DFT results

| crystal | space group | method | calculated largest eigenvalue gap in the neighborhood of the Fermi level [eV] | calculated energy gap between occupied and unoccupied states [eV] |
|---|---|---|---|---|
| Mg3ZnO4 | R-3m | PBE+U | 3.457 | 3.457 |